Calculated properties

optB88-vdW on rev-vdW-DF2 geometries predicts that an ordered monolayer of the phosphonic acid C11H25O4P (R-PO(OH)2 → RPO3H* + ½ H2, R = 11-hydroxyundecyl) on clean Au(111) (coverage 3.92 molecules nm⁻², 2 per surface cell) (remark: not checked against measurements; noisy by about 0.05 eV; without the herringbone reconstruction) has a substrate work function before coating of 5.51 eV.